crystal; symmetry; system; functional; remark; result
orthorhombic ZnVO3; Cmcm, orthorhombic; -; r²SCAN+rVV10; doubtful; average electron effective mass 1.82 mₑ
La2Pd6In; P-3m1; (10-11) surface, 3.9 Å film; HSE06 hybrid DFT; doubtful: it includes the strain energy of another functional's geometry; surface energy σ 1.04 J/m^2
Au5Ag6Zn; Immm; (001) surface, 12.0 Å film; HSE06 hybrid DFT; -; calculated energy band gap 0.00 eV
rhombohedral KNa2Au3As2; R-3m, rhombohedral; -; PBEsol+D3(BJ); doubtful: it includes the strain energy of another functional's geometry; ΔEf -0.36 eV/atom
monoclinic ordered In0.625Ga0.375Se; Pm, monoclinic; Sb(Se) center (site 8 of 8), site fraction 1/16; r²SCAN+D3(BJ); -; "unit-cell parameter a 6.811 angstrom; b-axis lattice constant 3.935 angstrom; cell length c 16.67 angstrom; average distance from the dopant site to its 3 nearest neighbors 2.787 angstrom; change in average atomic volume 1.118 %"
rhombohedral Mg4PtSi2; R-3m, rhombohedral; (11-20) surface, 4.4 Å thin film; HISS; -; workfunction 3.67 eV
rhombohedral Sc2InGa2N5; R-3m, rhombohedral; Sc(Ga)^{×} center, periodic cell with 40 atoms; HSE06 hybrid DFT; -; "calculated largest gap near EF 2.048 eV; calculated HOMO-LUMO energy gap ΔEHL 2.048 eV"
orthorhombic Mg2Cd4SeTe5; Pmm2, orthorhombic; V(Te)^{×} center (site 2 of 5), 24-atom supercell, elemental reference states; r2SCAN meta-GGA; -; E_form 3.19 eV
Ga6P5Sb; Cm; Cd substituting for Ga (site 1 of 4), 1 in 18; PET-OMat-S (machine-learned potential); -; energy of substitution 0.67 eV
tetragonal LaRh2SbAs; P4/nmm, tetragonal; (100) surface, 6.6 Å thin film; vdW-DF-C09; -; workfunction 3.82 eV
tetragonal BaO; P4_2/mnm, tetragonal; Y(Ba) center, site fraction 1/16; r²SCAN+D3(BJ); doubtful; "total spin moment ms of the cell 0.250 Bohr magnetons; highest spin magnetic moment among all atomic sites 0.006 Bohr magnetons"
MoFeRhNi; I-4m2; -; DFT (PBEsol); -; "elastic constant C12 216.9 GPa; elastic constant C13 201.2 GPa; elastic constant C33 415.6 GPa; elastic constant C44 148.6 GPa; highest spin magnetic moment among all atomic sites 2.196 Bohr magnetons; Poisson's ratio (Voigt–Reuss–Hill average) 0.300"